DFT results

Q: What does r²SCAN give for W9Re2N18 (tungsten rhenium nitride) [P-62m] (remark: the magnetic order is undecided)?
A: The max. atomic moment is 0.50 Bohr magnetons, the saturation magnetisation μ_0M_s is 0.07 T, the absolute DOS spin polarization at E_F is 64 % and the energy of the lowest non-ferromagnetic order relative to the ferromagnetic state is 0.0 meV per magnetic atom.

Q: What does HSE give for CuCdGeO4 [Imma] (remark: the magnetic order is undecided)?
A: The max. atomic moment is 0.75 Bohr magnetons, the saturation magnetisation μ_0M_s is 0.15 T and the energy of the lowest non-ferromagnetic order relative to the ferromagnetic state is 0.0 meV per magnetic atom.

Q: What does r²SCAN give for EuAg3MgIr3(SO4)8 [C2/m] (remark: the magnetic order is undecided)?
A: The max. atomic moment is 6.74 Bohr magnetons, the saturation magnetisation μ_0M_s is 0.14 T and the energy of the lowest non-ferromagnetic order relative to the ferromagnetic state is 0.0 meV per magnetic atom.

Q: What does r²SCAN+U give for LiNd3CuHf(SO4)4(TeO3)4 [P1] (remark: 4f moments left out; the magnetic order is undecided)?
A: The max. atomic moment is 0.72 Bohr magnetons, the saturation magnetisation μ_0M_s is 0.02 T and the energy of the lowest non-ferromagnetic order relative to the ferromagnetic state is 0.0 meV per magnetic atom.

Q: What does r²SCAN+rVV10 give for TaS2 (tantalum sulfide) [P-62c] (remark: the magnetic order is undecided)?
A: The max. atomic moment is 0.30 Bohr magnetons, the saturation magnetisation μ_0M_s is 0.00 T, the absolute DOS spin polarization at E_F is 0.00 % and the energy of the lowest non-ferromagnetic order relative to the ferromagnetic state is -1 meV per magnetic atom.

Task: estimate the r²SCAN+rVV10 result for ZnNiP2S6 [C2].
Answer: max. atomic moment 1.42 Bohr magnetons, saturation magnetisation μ_0M_s 0.00 T and energy of the lowest non-ferromagnetic order relative to the ferromagnetic state -3 meV per magnetic atom

Q: What does r²SCAN give for Sc2Hf2ZrSi3 [P4/mbm] (remark: the magnetic order is undecided)?
A: The max. atomic moment is 0.60 Bohr magnetons, the saturation magnetisation μ_0M_s is 0.18 T and the absolute DOS spin polarization at E_F is 16 %.

Task: estimate the r²SCAN result for ScMn2Fe4InSn5 [Amm2] (remark: the magnetic order is undecided).
Answer: max. atomic moment 3.42 Bohr magnetons, saturation magnetisation μ_0M_s 0.00 T, absolute DOS spin polarization at E_F 0.00 % and energy of the lowest non-ferromagnetic order relative to the ferromagnetic state -3.4 meV per magnetic atom